DFT results

[r2SCAN+rVV10] C14H13N5OZn (space group P-1), N/O site exchange, charge: 0: defect formation energy E_form of a closely spaced antisite pair = 2.40 eV
[DFT (r2SCAN)] ZnCN2 (zinc cyanamide) (space group I-42d), C/N site exchange, charge: 0: defect formation energy E_form of a closely spaced antisite pair = 2.44 eV
[DFT (r2SCAN)] post-aragonite barium carbonate, C/O site exchange, charge: 0: defect formation energy E_form of a closely spaced antisite pair = 9.71 eV
[DFT (r2SCAN)] YPd2Ga (space group Pnma), Ga/Pd site exchange, charge: 0: defect formation energy E_form of a closely spaced antisite pair = 1.06 eV
[DFT (r2SCAN)] Ti3Si (space group P42/n), Si/Ti site exchange, charge: 0: defect formation energy E_form of a closely spaced antisite pair = 2.82 eV
[DFT (r2SCAN)] SrLa2WO7 (space group P21/c), La/Sr site exchange, charge: 0: defect formation energy E_form of a closely spaced antisite pair = 0.69 eV
[DFT (r2SCAN)] Sr8Al7 (space group P213), Al/Sr site exchange, charge: 0 (remark: ends as another defect, in which an exchanged atom lies far from the site that it was given): defect formation energy E_form of a closely spaced antisite pair = 2.39 eV
[DFT (r2SCAN)] silver subfluoride (Ag2F) (space group P-3m1), Ag/F site exchange, charge: 0: defect formation energy E_form of a closely spaced antisite pair = 1.50 eV
[DFT (r2SCAN)] Sr6BiAl(BO3)6 (space group R-3), Bi and Sr on each other's sites, charge: 0: defect formation energy E_form of a closely spaced antisite pair = 0.50 eV
[DFT (r2SCAN)] CoNiSi (space group Pnma), Co/Ni site exchange, charge: 0: defect formation energy E_form of a closely spaced antisite pair = -0.01 eV
[r2SCAN+rVV10] 4H-tin disulfide, S/Sn site exchange, charge: 0 (remark: ends as another defect, in which an exchanged atom lies far from the site that it was given): defect formation energy E_form of a closely spaced antisite pair = 4.04 eV
[DFT (r2SCAN)] FeRh4CuIn2 (space group P4/mmm), Cu/Fe site exchange, charge: 0: defect formation energy E_form of a closely spaced antisite pair = 0.01 eV
[DFT (r2SCAN)] wolframite-type InVO4 (space group P2/c), In and V on each other's sites, charge: 0: defect formation energy E_form of a closely spaced antisite pair = 1.39 eV
[DFT (r2SCAN)] NiGe2 (nickel digermanide) (space group Cmce), Ge/Ni site exchange, charge: 0: defect formation energy E_form of a closely spaced antisite pair = 1.67 eV
[DFT (r2SCAN)] FeN (iron mononitride) (space group F-43m), Fe/N site exchange, charge: 0: defect formation energy E_form of a closely spaced antisite pair = 6.95 eV
[r2SCAN+U] NiPtF6 (space group R-3), Ni and Pt on each other's sites, charge: 0: defect formation energy E_form of a closely spaced antisite pair = 3.02 eV